Calculated properties

monoclinic hafnium(IV) oxide (space group P21/c), (Mg_Hf + Nb_Hf) complex, charge -2, spin 1/2, about C1 symmetry, nucleus: O with 3 Hf at 2.15 to 2.25 Å and 1 Nb at 2.18 Å, 2.18 Å from the atom with the most spin by HSE06 hybrid DFT → isotropic ¹⁷O hyperfine constant A_iso 1.78 MHz, A_dip(¹⁷O) (A∥ = A_iso + 2A_dip) -3.85 MHz, ¹⁷O C_Q -1.09 MHz, η_Q 0.17, net spin within the atom's Voronoi cell 0.035 electrons, site-projected net spin of p character (PAW sphere) 0.008 electrons